First-principles data

* the reaction CH2OH* → CHOH* + H* on Co/Si-terminated CoSi2(110): rev-vdW-DF2 (remark: this method missed its lab check) forward barrier E_a,fwd, referenced to the adsorbed reactant 0.73 eV
* c-BN, H_N, 1E20 defects/cc, defect charge +2, free-carrier scattering off: HSE06 (partly with r²SCAN force constants) + T-matrix and Boltzmann transport (remark: the same calculation in r2SCAN missed its lab check on dopants that give free carriers; the defect's scattering is probably a little low; from a small supercell, whose images affect the defect strongly; rough, as a distortion around the defect is nearly unstable) mean defect scattering rate of 3 THz phonons 0.53 ns⁻¹, mean defect scattering rate of 4 THz phonons 1.8 ns⁻¹, mean defect scattering rate of 6 THz phonons 13 ns⁻¹, mean defect scattering rate of 8 THz phonons 71 ns⁻¹, mean defect scattering rate of 12 THz phonons 220 ns⁻¹, mean defect scattering rate of 16 THz phonons 110 ns⁻¹
* scission of surface-bound RuH(PF3) into surface-bound RuH and PF3 on Ru(0001): r²SCAN+rVV10//rev-vdW-DF2 (remark: the same calculation in rev-vdW-DF2 missed its lab check; a bond is so stretched that an adsorbate may be little more than its pieces; a ligand is bound by another atom than usual; the barrier may be far too high, as the path may not begin at the reactant's lowest pose; the path may not begin at the reactant's pose; the saddle is mainly another motion than the bond's breaking) forward barrier E_a,fwd, referenced to the adsorbed reactant 0.58 eV
* Ruddlesden-Popper Sr3Ti2O7 with 4 Ca for Sr in 2 formula units, lowest arrangement found, stress-free, space group Cmc21, the ideal Ruddlesden-Popper cell's axes a ≤ b, single domain at 0 K and fixed strain: PBEsol (remark: the same calculation in r2SCAN+rVV10 missed its lab check; the cell is polar, so this may be a frozen ferroelectric's response) average static permittivity ⟨ε_s⟩ 64.2, a-axis static dielectric constant 81.8, static ε_r along b 81.8, static dielectric tensor component ε_cc 29.0
* atomic H adsorbed on fluorinated anatase TiO2(001), with 4.7 terminal F per nm², coverage of 0.78 nm⁻²: r²SCAN+rVV10 (remark: not checked against measurements; a self-trapped state could be lower; the gap nearly closes, so it's sensitive to the cell and method; distant slab atoms move, so it may depend on the cell's size; the real surface's reconstruction is left out) adsorption energy E_ads (negative = exothermic) -2.03 eV, E_ad referenced to 0.5 H2 0.31 eV
* tetragonal (P42/nmc) Hf0.5Zr0.5O2 with Ce on 6.25% of the cation sites, clamped to the polar phase's (001) plane at 0% biaxial strain, in its own lowest orientation, one quasi-random Hf15Zr15Ce2O64 cell: LDA (remark: the same calculation in r2SCAN+rVV10 missed its lab check) mean strain-clamped static permittivity, electronic plus ionic 52.7, static κ normal to the film at fixed strain, in-plane fourfold axis 67.2, lowest principal static κ at fixed strain 20.2, intermediate principal static dielectric constant at constant strain 65.8, largest principal static relative permittivity ε^S 71.9
* am-InGaZnO4, O atom (neighbours Ga at 1.95 Å (which has 4 O), Zn at 2.04 Å (4 O), Zn at 2.07 Å (5 O), In at 2.10 Å (5 O)), defect-free, melt-quenched sample 1, broadened by 1 eV, energy scale aligned to the experimental peak of ZnO: r²SCAN with half a core hole (remark: such values missed their lab check; a learned potential made the glass) E_onset (O K-edge, σ = 0.25 Mb) 531.75 eV, spectral centroid E_c of the oxygen K-edge absorption in the range 528 to 548 eV 538.86 eV, location of the 1st of 2 maxima in the O K-edge absorption cross-section 534.9 eV, energy of the 2nd of 2 maxima in the oxygen K-edge X-ray absorption spectrum 540.1 eV
* amorphous ternary oxide containing indium and gallium in a mole ratio of 3 to 1, Ga atom (bonded to 4 O at 1.81 to 1.91 Å) (the higher in coupling of 2 such), no defects, quench #2: HSE06 on r²SCAN geometries (remark: such values missed their lab check; a learned potential made the glass) nuclear quadrupole coupling constant C_Q of ⁷¹Ga 20.9 MHz
* amorphous SiO2 surface with 4.1 OH groups per nm², band of the symmetric C-H stretch of CH2 bonded to two C (mixed with the symmetric C-H stretch of CH2 bonded to C and Si; one mode per cell) at the reacting site after the step O-H* + Si(nPr)Cl3 → O-Si(nPr)Cl2* + HCl, 1.5 nm² surface cell: PBEsol (remark: such values missed their lab check in r2SCAN+rVV10; one small patch, and a learned potential made the glass; the product may have lower forms) harmonic vibrational wavenumber ν̃ 2951 cm-1
* Ti-doped monoclinic HfO2 (P21/c) with 12.5% of cation sites substituted, fully relaxed, single Hf28Ti4O64 SQS: r²SCAN (remark: not checked against measurements) minimum pseudocubic lattice parameter 5.076 angstrom, b_pc (a_pc ≤ b_pc ≤ c_pc) 5.148 angstrom, largest pseudocubic lattice parameter 5.272 angstrom
* the reaction SiHCH2CHCH2* → SiCH2CHCH2* + H* on Si-terminated IrSi(011) (axes b < a < c): r²SCAN+rVV10//rev-vdW-DF2 (remark: the same calculation in rev-vdW-DF2 missed its lab check) forward barrier E_a,fwd, referenced to the adsorbed reactant 0.61 eV
* gaseous Pd(OH)⁻, singlet, anion of: hydroxopalladium: B2GP-PLYP-D3(BJ)//ωB97X-D3(BJ) S–T gap E_triplet − E_singlet (without ZPVE) 0.70 eV
* Si(100)-(2×1):H, one H per surface dimer atom, reaction Si-H* + MoO2Cl2 → Si-MoO2Cl* + HCl (ligand exchange on a hydrogen-ended surface), 1.18 nm² supercell: rev-vdW-DF2//r²SCAN+rVV10 (remark: not checked against measurements) E_ads before reaction (negative = bound) -0.38 eV, reaction energy with both reactants and products at infinite separation 0.63 eV, energy of reaction from isolated reactants to adsorbed products, before any product desorbs 0.44 eV, product desorption energy 0.19 eV
* β-Si3N4 [P63/m], interstitial Ir, net spin 1 μB at charge +2 and 2 μB at charge +1: r²SCAN + one-dimensional multiphonon theory with HSE06 coupling (remark: the carrier changes its orbital on the way; from an extrapolated curve; other routes probably dominate; depends on where the coupling is taken; such values missed their lab check badly, and real capture can be far faster) direct multiphonon hole capture cross-section at 300 K, charge state +1 1.4e-21 cm²
* free-standing (011) slab of polar orthorhombic (Pca21) Hf0.5Zr0.5O2 with 8 cation layers, [001] polar axis, alternating Hf/Zr cation planes, F⁻ adsorption on the positive face and F-for-O substitution on the negative face, 1 of each per 75 Å² (1×2) cell: PBEsol on r²SCAN+rVV10 geometries (remark: not checked against measurements; includes the effect of the field from its faces' net charge) slab excess energy over the bulk crystal and isolated HF and H2O at 0 K, divided by the combined area of both faces 1.199 J/m², ΔE vs. bulk m-phase (P21/c) and free HF and H2O at 0 K 405.8 meV per cation
* reaction of HCl with GaCl2(H2O)–PH2 (model compound for GaP) that cleaves the Ga–P linkage in aqueous solution, explicit solvation by 3 extra waters, 1 molar etchant in preassociated form, bond from metal to entering group formed first: ωB97M-V/C-PCM//B3LYP-D4 (remark: this method missed its lab check; the change with temperature is unreliable; the metal has fewer neighbors than in many solids, so may react far more easily than its film; the metal may hold too few waters; ωB97M-V's barriers on metals are below measured ones) log10 of the pseudo-first-order Eyring rate constant per bond in s⁻¹ at 80 °C and 1 mol/L preassociated etchant 6.2